DFT results

According to r²SCAN, an H atom (of a hydroxyl; nearest O at 1.007 and 1.57 Å; its O has Zn at 1.99 Å (which has 4 O), Zn at 2.04 Å (6 O), In at 2.15 Å (6 O)) at interstitial H (charge +1; as a hydroxyl; nearest metals Zn at 2.3 Å, Zn at 2.3 Å, Zn at 2.6 Å, Zn at 2.6 Å and In at 2.8 Å) in am-InGaZnO4 (remark: such values missed their lab check, which had only other elements; a learned potential made the glass) has a C_Q (e²qQ/h) of ²H of 0.176 MHz and a η (EFG) of 0.03.